LaYPS in R3m; DFT-PBEsol; ΔE_f: -1.97 eV per atom
In7GaSe8 in Cm; r2SCAN+D3(BJ)-ATM; ΔE_f: -0.66 eV per atom
In5AlP4Sb2 in Pm; DFT-PBEsol; ΔE_f: -0.15 eV per atom
Ru-Rh-Ni-Al compound RuRhNiAl3 in P4mm; DFT-r2SCAN; ΔE_f: -0.89 eV per atom
Bi3SbS2Se4 in Pm; rVV10; ΔE_f: -0.40 eV per atom
magnesium tin fluoride (MgSnF6) in R-3; PET-MAD-S 1.6+D3(BJ) (machine-learned potential) (remark: doubtful: it relaxed to a cell whose proportions differ from the given one's by over 8%); ΔE_f: -3.20 eV per atom
BaSrZn2SiSn in P3m1; vdW-DF2 (remark: doubtful: it includes the strain energy of another functional's geometry); ΔE_f: -0.50 eV per atom
GeO in Imm2; rVV10; ΔE_f: -1.24 eV per atom [experiment: GeO (phase not stated): formation enthalpy = -62.6 kcal/mol (298.15 K, brown form)]
Mg2Hg4S2TeSe3 in P1; DFT-HSE06; ΔE_f: -0.64 eV per atom
Cu-Au-Sn compound Cu5AuSn2 in Amm2; BLYP (remark: doubtful: it includes the strain energy of another functional's geometry); ΔE_f: 0.16 eV per atom
CoTeBr in C2/m; DFT (LDA) (remark: doubtful: it includes the strain energy of another functional's geometry); ΔE_f: -0.44 eV per atom
Pd3NiSi3Ge in Pm; PET-OMat-S (machine-learned potential); ΔE_f: -0.46 eV per atom
Cr-Pt compound CrPt5 in Cmmm; PET-OMat-S (machine-learned potential); ΔE_f: -0.19 eV per atom
HgZn4SeTe4 in R3m; WC (remark: doubtful: it includes the strain energy of another functional's geometry); ΔE_f: -0.26 eV per atom
V2WCr3 in Cmmm; MACE-MPA-0 (machine-learned potential); ΔE_f: -0.07 eV per atom
Ba2SrFeSn2O9 in P3m1; DFT-PBEsol; ΔE_f: -2.20 eV per atom
Ca3CuIn3Si2 in P-62m; DFT (LDA) (remark: doubtful: it includes the strain energy of another functional's geometry); ΔE_f: -0.45 eV per atom
KCaBrI2 in P21/m; DFT-HSE06; ΔE_f: -1.91 eV per atom
cadmium mercury zinc sulfide (CdHg2ZnS4) in I-42m; r2SCAN+SOC (remark: doubtful: it includes the strain energy of another functional's geometry); ΔE_f: -0.57 eV per atom
CsGeBiBr6 in P312; PET-MAD-S 1.6 (machine-learned potential); ΔE_f: -1.16 eV per atom
FeCo3B4 in Pm; PET-OMat-S (machine-learned potential); ΔE_f: -0.37 eV per atom
Bi4S2TeSeCl4 in Cm; r2SCAN+D3(BJ); ΔE_f: -0.76 eV per atom
BaSrCd2Sb2Br2 in P2/m; PET-MAD-S 1.6 (machine-learned potential); ΔE_f: -1.39 eV per atom
Pt-Au compound PtAu in P4/nmm; WC (remark: doubtful: it includes the strain energy of another functional's geometry); ΔE_f: 0.04 eV per atom
Hf-Rh-In compound Hf4RhIn in P4/mmm; PET-OMat-S (machine-learned potential); ΔE_f: -0.40 eV per atom
WTi2SiC4 in Pm; r2SCAN+SOC (remark: doubtful: it includes the strain energy of another functional's geometry); ΔE_f: -0.07 eV per atom
CaLa2CBi in P4/mmm; vdW-DF-cx (remark: doubtful: it includes the strain energy of another functional's geometry); ΔE_f: -0.55 eV per atom
GaAl4As2Sb3 in Cm; DFT-r2SCAN; ΔE_f: -0.37 eV per atom
Ta2Rh2In in I4/mmm; TM (remark: doubtful: it includes the strain energy of another functional's geometry); ΔE_f: -0.44 eV per atom
MgPb3S3Se in Cm; DFT-r2SCAN; ΔE_f: -0.88 eV per atom
Ni6GeTe2 in I4mm; optPBE-vdW (remark: doubtful: it includes the strain energy of another functional's geometry); ΔE_f: -0.14 eV per atom
ordered Al1.5Ga0.5Se3 in Cm; DFT-HSE06; ΔE_f: -0.93 eV per atom